Calculated properties

substitutional Co on the Ru sublattice at the Σ7 (321)/[-111] STGB in CsCl-type RuAl, one solute atom per 1.00 nm² by DFT-PBEsol (remark: not checked against measurements) → solute binding energy at the most stable site relative to a substitutional site in bulk RuAl, negative if bound -0.36 eV
low-density non-crystalline InGaZnO₄ (mass density 5.24 g/cm³), In atom (bonded to 5 O; 3.77 Å from the defect) at an O vacancy holding two H (charge 0; as two H on metals; the missing O was bonded to 1 In, 1 Ga and 1 Zn; nearest metals Ga at 1.7 Å, Zn at 2.0 Å, In at 2.6 Å, Zn at 3.0 Å and In at 3.6 Å) by LAK on r2SCAN geometries (remark: such values missed their lab check, which had only other elements; a learned potential made the glass; includes a lasting rearrangement of the glass) → nuclear quadrupole interaction constant C_Q(¹¹⁵In) -348 MHz
the reaction CF2O* → CF2* + O* on Ir(100) by optB88-vdW//rev-vdW-DF2 (remark: not checked against measurements) → reaction energy for separately adsorbed reactants and products -0.25 eV
Si diffusion along the symmetric tilt grain boundary of hcp Ru with boundary plane (10-12) and tilt axis [1-210] by DFT-PBEsol (remark: the same calculation in r2SCAN missed its lab check) → E(substitutional Si) − E(most stable Si state there) 0.00 eV, substitutional silicon–ruthenium vacancy pair energy relative to the most stable silicon state there 1.33 eV, interstitial or interstitialcy Si defect energy, with the most stable Si state there as zero 3.04 eV
gas-phase ligand exchange Mo(CH2CHCH2)Cp(CO)2 + Al(CH3)3 → Mo(CH3)Cp(CO)2 + Al(CH2CHCH2)(CH3)2 by ωB97X-D3(BJ) → ΔS of reaction at 1 bar and 298 K 23.7 J/(mol K), vibrational zero-point term in Δ_rH -3.0 kJ mol⁻¹
the aqueous cleavage of the Si-O bond of SiF3-OSiH3 (a cluster model of SiO2) by F⁻, 3 further explicit waters, etchant at 1 mol/L, an alternative to the lowest path found, associative path by PBE0-D3(BJ)/SMD//B3LYP-D4 (remark: this method missed its lab check; rough, as a constrained structure stands in for a saddle) → activation free energy at 25 °C (largest rise from the reactants or any earlier minimum) 41.0 kJ mol⁻¹
zinc-blende gallium(III) arsenide in F-43m, cubic, substitutional Ti impurity at the Ga site, charge -1, spin 1, about Td symmetry, nucleus: As with 4 Ga at 2.44 to 2.45 Å, 6.21 Å from the atom with the most spin, mean of 12 alike by r2SCAN on HSE06 geometries → ⁷⁵As NQCC -9.16 MHz, Voronoi spin population of the atom 0.003 electrons
uncharged 180° domain wall in an SnS-type monolayer of Pb2STe (Pb and S above, Pb and Te below), started on a row with a lower metal, two walls per 10 cells by DFT (LDA) (remark: not checked against measurements; the wall may be at a saddle, and functionals differ widely) → σ_DW (negative if stripe domains are more stable) 13.68 meV/Å, width of the domain wall from the steepest gradient between rows 6.0 Å, peak polar displacement between the walls normalised to that of the uniformly polarised layer 1
perovskite BaZrO₃ with 6 Zr replaced by Sn in a supercell of 8 formula units, one quasi-random cell, stress-free, space group P4/mmm, pseudocubic axes a ≤ b ≤ c, single domain at 0 K and fixed strain by DFT-PBEsol (remark: the same calculation in r2SCAN+rVV10 missed its lab check; its symmetry isn't settled) → isotropic average of the static dielectric tensor 25.8, total (electronic + ionic) dielectric constant along a 25.3, ε_b(0) 25.3, static dielectric tensor component ε_cc 26.6
gas-phase dissociative electron attachment e⁻ + LaCp2(SH) → LaCp(SH)⁻ + Cp by r2SCAN-D4//ωB97X-D3(BJ) (remark: not checked against measurements) → thermochemical threshold at 0 K 3.37 eV
one adsorbed Fe atom on an Cu(100) substrate by transition-state theory on PBEsol with r2SCAN+rVV10's prefactor (remark: the same calculation in r2SCAN+rVV10 missed its lab check on barriers; the prefactor is assumed, and may be tenfold off) → surface exchange rate per path for the adatom at 25 °C 0.31 s⁻¹, surface exchange rate per path for the adatom at 100 °C 140 s⁻¹, surface exchange rate per path for the adatom at 250 °C 140000 s⁻¹, surface exchange rate per path for the adatom at 400 °C 6.6e+06 s⁻¹
hafnon (hafnium orthosilicate), substitutional F impurity at the O site complexed with a substitutional Al impurity at the Si site, charge -1, spin 1/2, about Cs symmetry, nucleus: Si with 4 O at 1.60 to 1.63 Å, 3.64 Å from the atom with the most spin, mean of 2 alike by hybrid DFT (HSE06) (remark: this charge is never the stable one) → Voronoi spin population of the atom 0.008 electrons, l = 1 component of the spin population in the atom's PAW sphere 0.003 electrons, d-projected spin magnetization within the atom's PAW sphere 0.002 electrons
ZrC in Fm-3m, interstitial In by RPBE on r2SCAN geometries (remark: not checked against measurements; it pushes an atom of C off its site) → heat of solution of In from bulk indium 8.27 eV
tantalum mononitride (TaN) in Fm-3m, cubic, freestanding 2.92-nm-thick (111)-oriented thin film, 23 atomic layers, both faces Ta-terminated by DFT (r2SCAN) (remark: not checked against measurements) → energy per atom relative to the bulk crystal at 0 K (excess atoms referenced to Ta metal) 0.113 eV/atom, E_excess/A_nominal at 0 K (surplus atoms vs. metallic Ta) 2.49 J/m2
amorphous Ga-Zn oxide (Ga:Zn = 2:1), O atom (bonded to 2 Ga and 1 Zn; 2.51 Å from the defect) at an O vacancy holding one H (charge -1; as H on metal; the missing O was bonded to 3 Ga; nearest metals Ga at 1.6 Å, Ga at 1.7 Å, Ga at 2.2 Å, Zn at 3.3 Å and Ga at 3.5 Å) by DFT (r2SCAN) (remark: not checked against measurements; a learned potential made the glass; metals trap two of the electrons; without the cell's charged background, about 0.2 eV higher per unit of positive charge; with the core hole its sign may differ) → O 1s XPS binding energy shift (initial-state approximation) referenced to the mean of all O sites in the defect-free film -0.01 eV, O 1s binding energy shift in the initial-state approximation, relative to the same atom without the defect -0.12 eV
one Cs atom on free-standing monolayer 1H-WSe2 with a vacancy of one W and three of its Se neighbours (cut from the upper face), where it lands from above, in a periodic sheet of 77 atoms by HSE06+rVV10 on r2SCAN+rVV10 geometries → energy of the highest occupied state referenced to the atom-side vacuum level -4.39 eV, E_LUMO − E_vac (atom side) -3.62 eV
wurtzite aluminium nitride in P6₃mc, hexagonal, vacancy on the N sublattice complexed with a substitutional Si impurity at the Al site, charge -1, spin 1/2, about Cs symmetry, nucleus: Si with 3 N at 1.83 to 1.87 Å, part of the defect, 2.78 Å from the atom with the most spin by DD-PBE0 on HSE06 geometries → Voronoi spin population of the atom 0.077 electrons
intermediate complex in the gas-phase protolytic reaction between Nb(OH)₃Cl₂ and H₂O forming Nb(OH)₄Cl and HCl, singlet, whose only reacting bonds are the old H-O and the new Nb-O by ωB97X-D3(BJ) → S − S(separated reactants) at 298 K and 1 bar -149.9 J/(mol K), Hirshfeld charge of the first reactant fragment -0.10 e
amorphous In-Zn mixed oxide with a molar In-to-Zn ratio of 1:2, O atom (bonded to 2 In and 2 Zn; 3.01 Å from the defect) at interstitial H (charge -1; as H on metal; nearest metals Zn at 1.6 Å, Zn at 1.7 Å, Zn at 3.2 Å, Zn at 3.2 Å and Zn at 3.2 Å) by LAK on r2SCAN geometries (remark: such values missed their lab check; a learned potential made the glass; usually not the lowest form at this charge) → C_Q(¹⁷O) -1.87 MHz
gaseous Fe(C6H6), name: (benzene)iron by G0W0@ωB97X-D3(BJ)//ωB97X-D3(BJ) (remark: not checked against measurements; spin-contaminated) → BE of occupied level 1 (levels counted from the highest, degeneracies grouped) 5.8 eV, BE of occupied level 2 (levels counted from the highest, degeneracies grouped) 5.9 eV, BE of occupied level 3 (levels counted from the highest, degeneracies grouped) 7.0 eV, BE of occupied level 4 (levels counted from the highest, degeneracies grouped) 7.3 eV, BE of occupied level 5 (levels counted from the highest, degeneracies grouped) 7.5 eV, BE of occupied level 6 (levels counted from the highest, degeneracies grouped) 10.0 eV
fluorinated β-Ga2O3(010), with 11.6 F per nm², top Ga atom (originally bonded to 3 F and 2 O) carrying 3 NH2 (the surface has 3 F fewer), 1.37 nm² cell by r2SCAN+rVV10 (remark: a state may be metastable; the surface is metastable, as it has a lower form) → QTAIM charge of the Ga atom 1.87 e, total Bader charge on the ligands -1.44 e, outward displacement of the Ga atom 0.11 Å, shortest Ga–surface bond length 1.88 Å, number of surface bonds retained by the Ga atom 2
amorphous Ga-Zn mixed oxide with a molar Ga-to-Zn ratio of 5:1, Ga atom (neighbours O at 1.88, 1.92, 1.96 and 1.97 Å; H at 1.68 Å; nearest metal Zn at 2.78 Å; 1.68 Å from the defect) at an O vacancy with one H 2.3 Å away (charge 0; as H on metal; the missing O was bonded to 3 Ga; the metals nearest to the vacant site are Ga at 1.8 Å, Ga at 2.0 Å, Ga at 2.2 Å, Ga at 3.1 Å and Zn at 3.4 Å) by DFT (r2SCAN) (remark: a learned potential made the glass; this form is never the stable one in HSE06) → N_s↑ − N_s↓ in the atom's PAW sphere -0.002 electrons, p contribution to the atom's net spin in its projector augmented-wave (PAW) sphere 0.003 electrons, d spin density integrated over the atom's PAW sphere 0.006 electrons
alpha-quartz SiO2 in P3221, P on Si's site next to Sn on Si's site, in its lowest form at each charge by DFT (r2SCAN) (remark: not checked against measurements) → relaxation volume for q = +1, E_F at the VBM 3.0 Å3, charge-state +1 relaxation volume, Fermi level pinned to the conduction band edge 17.9 Å3, slope of defect formation energy vs. (001) biaxial tensile strain, charge state +1, Fermi level at VBM 3 meV/%, minimum ∂E_form/∂ε over orientations, uniaxial tension along [100] with lateral relaxation, charge state +1, Fermi level at E_v -29 meV/%, maximum strain derivative of the defect formation energy over orientations, uniaxial tension along [100], charge state +1, Fermi level at the VBM 40 meV/%
platinum dialuminide (PtAl₂) in Fm-3m, cubic, substitutional Sb impurity at the Al site by PBEsol on r2SCAN geometries (remark: not checked against measurements) → solution energy of Sb relative to bulk Sb and bulk Al 0.88 eV
the reaction Ti(N(CH3)2)2Cl2* → Ti(CH3NCH2)(N(CH3)2)Cl2* + H* on Al-terminated γ-TiAl(110) precovered with 17.5 Al per nm², 1.37 nm² cell by r2SCAN+rVV10//rev-vdW-DF2 (remark: the same calculation in rev-vdW-DF2 missed its lab check on clean surfaces' barriers; the energy of spin polarization is rev-vdW-DF2's; the barrier may be too high, as the path starts above the reactants' lowest state; the barrier may be too low, as DFT didn't follow the whole path; the slab's lower magnetic state isn't used) → energy barrier for the surface reaction from the adsorbed initial state 0.86 eV
amorphous 1:1:2 indium-gallium-zinc oxide, Zn atom (bonded to 5 O; to 3 O without the defect; 3.83 Å from the defect) at an O vacancy (charge 0; the missing O was bonded to 2 In and 1 Ga; nearest metals Ga at 1.5 Å, In at 1.7 Å, In at 2.2 Å, Ga at 3.3 Å and Ga at 3.5 Å) by DFT (r2SCAN) (remark: not checked against measurements; a learned potential made the glass; with the core hole its sign may differ) → Zn 1s XPS binding energy shift (initial-state approximation) referenced to the mean of all Zn sites in the defect-free film 0.04 eV, Zn 1s binding energy shift in the initial-state approximation, relative to the same atom without the defect -0.57 eV
(0001)-oriented wurtzite Zn₀.₆₇Mg₀.₃₃O between short-circuited nitrogen-terminated HfN(111) electrodes, 8 cation planes thick, ordered alloy with zigzag chains of the rarer cation, rock-salt HfN strained to fit the film, abrupt single-domain model, planes counted from the interface that the polarization points away from by r2SCAN+rVV10 (remark: not checked against measurements; an electrode reconstructed) → local density of states at the Fermi energy in cation plane 7 0.00025 per eV per cation, local density of states at the Fermi energy in cation plane 8 0.0019 per eV per cation
Mg substituting for Ru at the coincidence interface of RuAl(110) with O-terminated α-quartz SiO2(0001), one solute atom per 1.26 nm², matched at 10:6 surface cells, rotated by 0°, SiO2 strained by 1.1% and -1% by DFT (r2SCAN) (remark: not checked against measurements; an idealized interface, with no sites tried inside the SiO2; the partner has distorted; may not be fully relaxed; the host has moments that may be an artifact; the interface was relaxed in a higher electronic state) → solute binding energy at the most stable site relative to a substitutional site in bulk RuAl, negative if bound -3.18 eV
single Mg adatom at a close-packed step of Al(100) by RPBE → energy at the lower step edge relative to the terrace -0.238 eV
gaseous Ru(allyl)(CO), name: (allyl)(carbonyl)ruthenium by binary-encounter-Bethe (BEB) theory on G0W0 levels//ωB97X-D3(BJ) (remark: not checked against measurements) → electron-impact TICS at 8 eV 0.0385 Å², electron-impact TICS at 10 eV 1.04 Å², electron-impact TICS at 12 eV 2.34 Å², electron-impact TICS at 15 eV 4.43 Å², electron-impact TICS at 20 eV 8.33 Å², electron-impact TICS at 30 eV 13.7 Å²
hafnium zirconate (HfZrO₄) in Pc, monoclinic, substitutional C impurity at the O site, on the O site with 2 Hf + 2 Zr neighbours at a mean 2.19 Å, net spin 1 μB at charge -1 and 0 μB at charge -2 by HISS (remark: one charge is never the lowest (negative U); the host also self-traps holes; from an extrapolated curve; such barriers missed their lab check, and real ones can be far lower) → classical hole capture barrier at charge -2 from the configuration coordinate diagram 1.62 eV
zirconium disilicide (ZrSi₂) in Cmcm, orthorhombic, (001) cleavage, C49 structure, axes c < a < b, cut between atomic planes 1.83 Å apart, with Zr and Si outermost on both sides by DFT (r2SCAN) → tensile stress across the cleavage plane when rigidly opened by 0.15 Å 14.9 GPa, tensile stress across the cleavage plane when rigidly opened by 0.3 Å 24.4 GPa, tensile stress across the cleavage plane when rigidly opened by 0.45 Å 29.3 GPa, tensile stress across the cleavage plane when rigidly opened by 0.55 Å 30.2 GPa, tensile stress across the cleavage plane when rigidly opened by 0.6 Å 29.9 GPa, tensile stress across the cleavage plane when rigidly opened by 0.8 Å 25.2 GPa